First-principles data

Q: What does PBEsol on r2SCAN+rVV10 geometries give for perovskite SrZrO3 with 1 Sr for Zr and 1 O vacancy in 8 formula units (lowest arrangement found, stress-free, space group P1, pseudocubic axes a ≤ b ≤ c) (remark: not checked against measurements)?
A: The average Born effective charge of Sr along the a axis is 2.56 e, the ⟨Z*_bb⟩ of Sr is 2.51 e, the average c-axis Born charge of strontium is 2.51 e, the average Born effective charge of Zr along the a axis is 5.40 e, the ⟨Z*_bb⟩ of Zr is 5.62 e and the average c-axis Born charge of zirconium is 5.62 e.